Calculations on the elementary step Mo(NH2)Br3* → Mo(HBr)(NH)Br2* on β-Mo2N(001) with Mo/N termination with optB88-vdW//rev-vdW-DF2 (remark: this method puts whole depositions too far uphill) yield a reaction energy with each species adsorbed separately of 2.35 eV. With DFT-HSE06, we obtain for a Hf_B center in c-boron nitride (q = +1) (remark: from a small supercell, whose images affect the defect strongly) a nearest-neighbor Hf–N distance (4 N atoms) of 1.89 Å and a Hf–N bond-stretching stiffness for each of the 4 N atoms closest to Hf of 33.2 eV/Å². With ωB97M-V//ωB97X-D3(BJ), we obtain for gaseous Ni(CO)4 (name: tetracarbonylnickel) (remark: the ion is at best metastable) a C 2p AO contribution to the excess-electron MO (optimized anion) of 60 %, an O 2p AO contribution to the excess-electron MO (optimized anion) of 27 %, a proportion of the additional electron's orbital in the relaxed negative ion not described by the free atoms' occupied shells of 9 % and a root-mean-square orbital radius r_rms of the excess electron (relaxed anion) of 2.4 Å. With DFT-r2SCAN, we obtain for an O atom (bonded to 1 In and 2 Zn; to 1 In and 3 Zn without the defect; 2.97 Å from the defect) at an O vacancy (charge 0; the missing O was bonded to 3 In and 1 Zn; nearest metals In at 2.0 Å, In at 2.4 Å, Zn at 2.6 Å, In at 2.8 Å and Zn at 3.4 Å) in amorphous InZnO_x (In/Zn = 1/1) (remark: not checked against measurements; a learned potential made the glass; with the core hole its sign may differ) an initial-state O 1s core-level shift (CLS) from the mean O binding energy in the defect-free film of -0.41 eV and an initial-state O 1s core-level shift (CLS) from the same atom's binding energy in the pristine structure of -0.52 eV.